Computed values

Formula, Space group, System, Method, Remark, net spin magnetisation per cell [Bohr magnetons], Largest single-site spin moment (m_max) [Bohr magnetons]
Ga8PAs4Sb3, "Cm, No. 8", "point defect Va_Ga (q = 0) (site 5 of 8), 32-atom cell", PBE0, doubtful, 0.500, 0.162
Pb6SnSe2Te5, I4mm, "As substituting for Te (site 1 of 5), 10% As", DFT (LDA), doubtful, 0.295, 0.223